According to r2SCAN meta-GGA, the (0 1 1) face of Y<sub>3</sub>Pt<sub>2</sub>Ga<sub>9</sub> (Immm, No. 71) (terminated by a half-occupied layer of Ga, with Ga and Y beneath) has a surface energy γ of 1.11 J/m^2.
According to HSE06 hybrid DFT, the (110) surface of TiSnO4 (Cmmm) (ending in O over Sn, from the bulk band edges) has an electron affinity (EA) of 5.86 eV.
According to r2SCAN+rVV10, a neutral La vacancy in La5Si2P2 (Cmce) (site 4a at 0 0 0, La-rich) has an unrelaxed formation energy E<sub>f</sub> of 2.35 eV and a variation of the total magnetic moment of -0.6 μ_B.
According to HSE06 hybrid DFT, the (1 0 0) face of BaTm<sub>2</sub>CoO<sub>5</sub> (Pnma, No. 62) (terminated by 2 O, with Tm beneath, from the bulk band edges) (remark: 4f levels left out) has a valence band maximum below the vacuum level of 4.80 eV.
According to r2SCAN meta-GGA, the (1 1 0) face of Sr<sub>3</sub>Ga<sub>2</sub>P<sub>4</sub> (C2/c, No. 15) (Sr-terminated, with P beneath) has a mean of the two principal surface stresses (tension positive) of 0.5 N/m.
At the HSE06 hybrid DFT level, Si vacancy in SrSnSi3O9 (P-6c2) shows a trap level E<sub>t</sub> − E<sub>v</sub> (−1/−2) of 3.21 eV, a trap depth E<sub>c</sub> − E<sub>t</sub> (−1/−2) of 2.52 eV, a trap level E<sub>t</sub> − E<sub>v</sub> (−2/−3) of 4.62 eV, a trap depth E<sub>c</sub> − E<sub>t</sub> (−2/−3) of 1.11 eV, a trap level E<sub>t</sub> − E<sub>v</sub> (−3/−4) of 4.64 eV and a trap depth E<sub>c</sub> − E<sub>t</sub> (−3/−4) of 1.09 eV.
According to r2SCAN+U+rVV10, the (0 1 0) face of C<sub>4</sub>H<sub>6</sub>MnO<sub>6</sub> (P2<sub>1</sub>2<sub>1</sub>2<sub>1</sub>, No. 19) (H-terminated, with HO, O, H (out of C<sub>2</sub>H), a half-occupied layer of H, 2 C (out of C<sub>2</sub>H) and O beneath) has an out-of-plane displacement of outer hydrogen atoms (positive away from the slab centre) of -0.23 Å.
According to r2SCAN with HSE06 band edges, a vacant lithium site in Li<sub>2</sub>HfF<sub>6</sub> (P-31m, No. 162) has a number of unpaired electrons in the +1 charge state of 0.00, a number of unpaired electrons in the 0 charge state of 1 and a number of unpaired electrons in the -1 charge state of 0.00.
At the r2SCAN+rVV10 level, the (10-14) face of Ca<sub>4</sub>MgTe<sub>5</sub> (R-3m, No. 166) (terminated by Te (out of CaTe), with Ca (out of CaTe), Te (out of CaTe), Ca (out of CaTe) and MgTe beneath) shows an out-of-plane displacement of outer tellurium atoms (positive away from the slab centre) of -0.55 Å.
At the r2SCAN meta-GGA level, the (010) surface of monoclinic MoO2 (P21/c) (ending in O over O and 2 Mo) shows a surface energy γ of 1.68 J/m^2.
At the HSE06 hybrid DFT level, silicon at the indium position neighboring aluminum at the indium position in c-In<sub>2</sub>O<sub>3</sub> (remark: shallow levels aren't counted) shows a lowest stable charge state of 1 e.
At the r2SCAN meta-GGA level, Al on B's site next to N on B's site in h-BN (P63/mmc) shows a metastable trap level E<sub>t</sub> − E<sub>v</sub> (0/−1) of 4.48 eV.